Simulation summary

Compound  Symmetry  Method  V/N [Å3/atom]
Pd8AuIn2  #12  r²SCAN  16.0
Ba4RhAu2  #12  r²SCAN  39.1
Fr3Pt2O4  #63  r²SCAN  23.2
CrPt2Si3  #26  r²SCAN  13.9
TlCrP2S7  C2  r²SCAN  23.8
RaMn2Sb2  #139  r²SCAN+rVV10  28.7
CaLaNi2Si4  #38  r²SCAN  17.4
Ni4GaGe  Pmc21  r²SCAN  11.4
Cd3GeSe2F6  C2/m  r²SCAN  17.2
Rb2KScBr6  #12  r²SCAN+rVV10  35.2
Ag2ClF  #64  r²SCAN  19.9
La2Pd2In3  #12  r²SCAN  24.1
Fr2Pd2AuAs2  #12  r²SCAN+rVV10  31.6
LaIrSb  #109  r²SCAN+rVV10  24.9
CaAl2P2  P63/mmc  r²SCAN  21.3
CoNi5Al6  #65  r²SCAN  11.7